DFT results

crystal, symmetry, functional, E(VB) − E(VB−1) [eV]
cesium rubidium technetium oxide CsRbTc2O8, "R-3m, rhombohedral", DFT-r2SCAN, 0.00
lithium calcium thorium chloride Li2CaThCl8, "P-1, triclinic", r2SCAN+rVV10, 0.09
HgAsS2Br, P21/m, r2SCAN+rVV10, 0.09
Ba2CN2F2, "P-3m1, trigonal", DFT-r2SCAN, 0.00
MoSCl, "F-43m, cubic", DFT-r2SCAN, 0.00
Cs2SbH, Pnma, r2SCAN+rVV10, 0.00
magnesium zinc telluride Mg2ZnTe3, "Cc, monoclinic", r2SCAN+rVV10, 0.00
Cs3KAu6S5, P31m, r2SCAN+rVV10, 0.00
C16H13NO4, "P-1, triclinic", r2SCAN+rVV10, 0.05
HfLiSbS4, "Imma, orthorhombic", DFT-r2SCAN, 0.11
cesium thallium yttrium selenide CsTlY2Se4, "P-6m2, hexagonal", r2SCAN+rVV10, 0.43
intermetallic BaCaZnSn, "F-43m, cubic", DFT-r2SCAN, 0.90
Na4Ge2S5, "P-1, triclinic", DFT-r2SCAN, 0.17
C28H36O2S4Si2, "P-1, triclinic", r2SCAN+rVV10, 1.05
rubidium potassium rhenium oxide Rb2KReO4, "I-4, tetragonal", DFT-r2SCAN, 1.64
AgYOSe, "P4/nmm, tetragonal", DFT-r2SCAN, 0.00
RbVO2(SeO4)·3H2O, P21, DFT-r2SCAN, 0.00
C10H8N2O2S, "P-1, triclinic", r2SCAN+rVV10, 0.06
barium bismuth scandium oxide Ba2BiScO6, "Fm-3m, cubic", DFT-r2SCAN, 0.00
uranium vanadium oxide U2V2O11, "P21/c, monoclinic", DFT-r2SCAN, 0.00
C28H16Cd2N4O8, "P-1, triclinic", r2SCAN+rVV10, 0.33
sodium silver scandium fluoride Na2AgScF6, "R3, rhombohedral", DFT-r2SCAN, 0.00
DyCu3S3, R-3, DFT-r2SCAN, 0.00
lanthanum zinc tin oxide La2ZnSnO6, "R-3, rhombohedral", DFT-r2SCAN, 0.00
C14H10BrN3O3, "P1, triclinic", r2SCAN+rVV10, 0.16
vysotskite (PdS), "P42/m, tetragonal", DFT-r2SCAN, 0.00
TaAg3I2F6, "C2/m, monoclinic", DFT-r2SCAN, 0.25
potassium neodymium promethium telluride K2NdPmTe4, "P2/m, monoclinic", r2SCAN+rVV10, 0.00
LaYTe3, Cmcm, r2SCAN+rVV10, 0.26
PrRbSiTe4, "P21/m, monoclinic", r2SCAN+rVV10, 0.30
sodium barium rhenium oxide NaBa4Re3O12, "Im-3m, cubic", DFT-r2SCAN, 0.00
RbLiCN2, P2/c, DFT-r2SCAN, 0.22